{"compound": "MgPdSn2", "space_group": "Cmcm", "method": "r²SCAN", "width of the photon-energy range with hyperbolic dispersion [eV]": 0.00, "average interband ε₂ between 800 and 2500 nm": 49}
{"compound": "K3LiZr3S8", "space_group": "R-3m", "method": "HSE06", "computed energy band gap [eV]": 1.79}